First-principles data

1. Ge, substitutional Fe atom (FeGe), at the measured lattice, charge -2, spin 2, about D2d symmetry: HSE06 net spin magnetization summed over all Fe sites 3.56 electrons, net spin magnetization summed over all Ge sites 0.43 electrons
2. beta-Ga2O3 (C2/m), Fe on Ga's site next to Si on Ga's site, charge +1, spin 5/2, on the Ga site with 4 O at a mean 1.84 Å and the Ga site with 6 O at a mean 2.00 Å, about Cs symmetry: PBEsol on HSE06 geometries net spin magnetization summed over all Fe sites 4.06 electrons, net spin magnetization summed over all Ga sites 0.06 electrons, net spin magnetization summed over all O sites 0.87 electrons, net spin magnetization summed over all Si sites 0.01 electrons